monoclinic Li1 O4 Pt1 Rh1 (space group P2_1/m), N_{O} defect by the study of a defect in DD-RSH-CAM (on r²SCAN's structures) => defect's acceptor level by DD-RSH-CAM, above the valence-band top 0.96 eV, defect's deepest level by DD-RSH-CAM, from the nearer band edge 0.96 eV
rhombohedral Mg2 P2 Se6 (space group R-3), H_{i} defect by the study of a defect in DD-RSH-CAM (with r²SCAN+rVV10's lattice and size correction) => defect's acceptor level by DD-RSH-CAM, above the valence-band top 1.72 eV, defect's deepest level by DD-RSH-CAM, from the nearer band edge 1.72 eV, interstitial hydrogen's donor level below the conduction-band bottom, by DD-RSH-CAM 1.81 eV, formation energy of interstitial H⁺ at the valence-band top, from H2 gas, by DD-RSH-CAM 0.11 eV
monoclinic Al1 Br7 Se1 (space group Pc), H_{i} defect by the study of a defect in DD-RSH-CAM (with r²SCAN+rVV10's lattice and size correction) => defect's acceptor level by DD-RSH-CAM, above the valence-band top 2.57 eV, defect's deepest level by DD-RSH-CAM, from the nearer band edge 2.01 eV, interstitial hydrogen's donor level below the conduction-band bottom, by DD-RSH-CAM 2.69 eV, formation energy of interstitial H⁺ at the valence-band top, from H2 gas, by DD-RSH-CAM -0.92 eV